DFT results

When S3 Sn1 Tl4 in I4/mcm, tetragonal is calculated with r2SCAN+rVV10, the magnetic moment is 0.0 μB/atom.

When Cr1 F6 Mn1 in I4/mmm, tetragonal is calculated with r²SCAN, the magnetic moment is 0.0 μB/atom.

We ran r2SCAN+rVV10 on RbPt4Sb2 in Cmcm and found that its magnetic moment is 0.0 μB/atom.

When Al2 Mn1 Te4 in I-4, tetragonal is calculated with r²SCAN, the magnetic moment is 0.0 μB/atom.

When B3 Li1 in P4/mbm, tetragonal is calculated with GGA-PBE, the magnetic moment is 0.0 μB/atom.

We ran r2SCAN+rVV10 on Au3 Cu1 S2 in R-3m, rhombohedral and found that its magnetic moment is 0.0 μB/atom.

We ran r²SCAN on Co3 Fe1 in P63/mmc, hexagonal and found that its magnetic moment is 2.0 μB/atom.

When MgHg2Se3 in Imm2 is calculated with r2SCAN+rVV10, the magnetic moment is 0.0 μB/atom.

We ran r²SCAN on As1 Hf2 Sb1 Ti2 in I4mm, tetragonal and found that its magnetic moment is 0.0 μB/atom.

We ran r2SCAN+U on Co1 F7 Fe1 in Imma, orthorhombic and found that its magnetic moment is 0.0 μB/atom.

When HoCu2Ge2 in I4/mmm is calculated with r²SCAN (remark: 4f moments left out), the magnetic moment is 0.0 μB/atom.

We ran r²SCAN on Sr3Sc3(BO3)5 in R3 and found that its magnetic moment is 0.0 μB/atom.